Simulation summary

Ba2SrSiO (Pnma), temperature: 300 by Boltzmann equation in PET-MAD, on a structure that the potential relaxed and DFT didn't → average phonon thermal conductivity at room temperature from Boltzmann transport with an ML potential 1.61 W/(m·K), κ_L along the highest-κ_L direction (BTE, MLIP, 300 K) 1.77 W/(m·K), lattice thermal conductivity along the least conductive direction at room temperature (BTE, machine-learned potential) 1.42 W/(m·K), max/min LTC anisotropy at room temperature (MLIP-BTE) 1.25, average isotopically pure lattice thermal conductivity at room temperature (BTE, machine-learning potential) 1.61 W/(m·K), phonon ⟨Γ/ω⟩ at room temperature (MLIP, BTE) 5.0 %
Na2BeSiO4 (I-4, No. 82), temperature: 300 by Boltzmann equation in PET-MAD, on a structure that the potential relaxed and DFT didn't → average phonon thermal conductivity at room temperature from Boltzmann transport with an ML potential 4.39 W/(m·K), κ_L along the highest-κ_L direction (BTE, MLIP, 300 K) 4.80 W/(m·K), lattice thermal conductivity along the least conductive direction at room temperature (BTE, machine-learned potential) 3.57 W/(m·K), max/min LTC anisotropy at room temperature (MLIP-BTE) 1.34, average isotopically pure lattice thermal conductivity at room temperature (BTE, machine-learning potential) 4.39 W/(m·K), phonon ⟨Γ/ω⟩ at room temperature (MLIP, BTE) 4.1 %
CsZnSb2 (P2_1/c, No. 14), temperature: 300 by Boltzmann equation in PET-MAD, on a structure that the potential relaxed and DFT didn't → average phonon thermal conductivity at room temperature from Boltzmann transport with an ML potential 0.27 W/(m·K), κ_L along the highest-κ_L direction (BTE, MLIP, 300 K) 0.31 W/(m·K), lattice thermal conductivity along the least conductive direction at room temperature (BTE, machine-learned potential) 0.22 W/(m·K), max/min LTC anisotropy at room temperature (MLIP-BTE) 1.42, average isotopically pure lattice thermal conductivity at room temperature (BTE, machine-learning potential) 0.27 W/(m·K), phonon ⟨Γ/ω⟩ at room temperature (MLIP, BTE) 4.8 %
Ca3Cu2Al2As4 (R-3m, No. 166), temperature: 300 by Boltzmann equation in PET-MAD, on a structure that the potential relaxed and DFT didn't → average phonon thermal conductivity at room temperature from Boltzmann transport with an ML potential 5.46 W/(m·K), average isotopically pure lattice thermal conductivity at room temperature (BTE, machine-learning potential) 5.51 W/(m·K), phonon ⟨Γ/ω⟩ at room temperature (MLIP, BTE) 1.2 %, MLIP-BTE fraction of phonon thermal conductivity arising from intermode tunneling at room temperature 4 %, relative weight of the four-phonon channel in the scattering of phonons that carry heat, from MLIP-based Boltzmann transport at room temperature 7 %, Λ_50 at room temperature (phonon BTE, MLIP) 25.0 nm
ZnScBO4 (P2_1/m, No. 11), temperature: 300 by Boltzmann equation in PET-MAD, on a structure that the potential relaxed and DFT didn't → average phonon thermal conductivity at room temperature from Boltzmann transport with an ML potential 4.12 W/(m·K), κ_L along the highest-κ_L direction (BTE, MLIP, 300 K) 5.13 W/(m·K), lattice thermal conductivity along the least conductive direction at room temperature (BTE, machine-learned potential) 2.25 W/(m·K), max/min LTC anisotropy at room temperature (MLIP-BTE) 2.28, average isotopically pure lattice thermal conductivity at room temperature (BTE, machine-learning potential) 4.18 W/(m·K), phonon ⟨Γ/ω⟩ at room temperature (MLIP, BTE) 3.1 %
SrNiCo2O6 (P-31m, No. 162), temperature: 300 by Boltzmann equation in PET-OMat (on a structure that the potential relaxed and DFT didn't) → average phonon thermal conductivity at room temperature from Boltzmann transport with an ML potential 14.50 W/(m·K), κ_L along the highest-κ_L direction (BTE, MLIP, 300 K) 19.30 W/(m·K), lattice thermal conductivity along the least conductive direction at room temperature (BTE, machine-learned potential) 4.80 W/(m·K), max/min LTC anisotropy at room temperature (MLIP-BTE) 4.01, average isotopically pure lattice thermal conductivity at room temperature (BTE, machine-learning potential) 14.60 W/(m·K), phonon ⟨Γ/ω⟩ at room temperature (MLIP, BTE) 1.0 %
MgScBO4 (P2_1/m, No. 11), temperature: 300 by Boltzmann equation in PET-MAD, on a structure that the potential relaxed and DFT didn't → average phonon thermal conductivity at room temperature from Boltzmann transport with an ML potential 11.10 W/(m·K), κ_L along the highest-κ_L direction (BTE, MLIP, 300 K) 14.48 W/(m·K), lattice thermal conductivity along the least conductive direction at room temperature (BTE, machine-learned potential) 5.69 W/(m·K), max/min LTC anisotropy at room temperature (MLIP-BTE) 2.54, average isotopically pure lattice thermal conductivity at room temperature (BTE, machine-learning potential) 11.23 W/(m·K), phonon ⟨Γ/ω⟩ at room temperature (MLIP, BTE) 1.4 %
ordered PtSe0.25S0.75 (I-42m, No. 121), temperature: 300 by Boltzmann equation in PET-MAD, on a structure that the potential relaxed and DFT didn't → average phonon thermal conductivity at room temperature from Boltzmann transport with an ML potential 47.42 W/(m·K), κ_L along the highest-κ_L direction (BTE, MLIP, 300 K) 52.15 W/(m·K), lattice thermal conductivity along the least conductive direction at room temperature (BTE, machine-learned potential) 37.97 W/(m·K), max/min LTC anisotropy at room temperature (MLIP-BTE) 1.37, average isotopically pure lattice thermal conductivity at room temperature (BTE, machine-learning potential) 48.57 W/(m·K), phonon ⟨Γ/ω⟩ at room temperature (MLIP, BTE) 0.3 %
KZnGaP2 (P3m1, No. 156), temperature: 300 by Boltzmann equation in PET-MAD, on a structure that the potential relaxed and DFT didn't → average phonon thermal conductivity at room temperature from Boltzmann transport with an ML potential 4.94 W/(m·K), κ_L along the highest-κ_L direction (BTE, MLIP, 300 K) 6.42 W/(m·K), lattice thermal conductivity along the least conductive direction at room temperature (BTE, machine-learned potential) 1.98 W/(m·K), max/min LTC anisotropy at room temperature (MLIP-BTE) 3.25, average isotopically pure lattice thermal conductivity at room temperature (BTE, machine-learning potential) 5.07 W/(m·K), phonon ⟨Γ/ω⟩ at room temperature (MLIP, BTE) 2.7 %
Li3AsSe4 (Pmn2_1, No. 31), temperature: 300 by Boltzmann equation in PET-MAD, on a structure that the potential relaxed and DFT didn't → average phonon thermal conductivity at room temperature from Boltzmann transport with an ML potential 1.44 W/(m·K), κ_L along the highest-κ_L direction (BTE, MLIP, 300 K) 1.79 W/(m·K), lattice thermal conductivity along the least conductive direction at room temperature (BTE, machine-learned potential) 1.11 W/(m·K), max/min LTC anisotropy at room temperature (MLIP-BTE) 1.62, average isotopically pure lattice thermal conductivity at room temperature (BTE, machine-learning potential) 1.46 W/(m·K), phonon ⟨Γ/ω⟩ at room temperature (MLIP, BTE) 3.0 %
PdO2 (Pnnm, No. 58), temperature: 300 by Boltzmann equation in PET-MAD (on a structure that the potential relaxed and DFT didn't) → average phonon thermal conductivity at room temperature from Boltzmann transport with an ML potential 34.10 W/(m·K), κ_L along the highest-κ_L direction (BTE, MLIP, 300 K) 45.60 W/(m·K), lattice thermal conductivity along the least conductive direction at room temperature (BTE, machine-learned potential) 26.9 W/(m·K), max/min LTC anisotropy at room temperature (MLIP-BTE) 1.70, average isotopically pure lattice thermal conductivity at room temperature (BTE, machine-learning potential) 35.70 W/(m·K), phonon ⟨Γ/ω⟩ at room temperature (MLIP, BTE) 0.7 %
BaPdS2 (Cmcm, No. 63), temperature: 300 by Boltzmann equation in PET-MAD (on a structure that the potential relaxed and DFT didn't) → average phonon thermal conductivity at room temperature from Boltzmann transport with an ML potential 2.30 W/(m·K), κ_L along the highest-κ_L direction (BTE, MLIP, 300 K) 3.30 W/(m·K), lattice thermal conductivity along the least conductive direction at room temperature (BTE, machine-learned potential) 1.60 W/(m·K), max/min LTC anisotropy at room temperature (MLIP-BTE) 2.02, average isotopically pure lattice thermal conductivity at room temperature (BTE, machine-learning potential) 2.30 W/(m·K), phonon ⟨Γ/ω⟩ at room temperature (MLIP, BTE) 2.4 %